DFT-r2SCAN gives monoclinic Hg₄CdMgP₄ [C2/m] an average distance from the Hg site to its 7 nearest neighbors of 2.947 Å.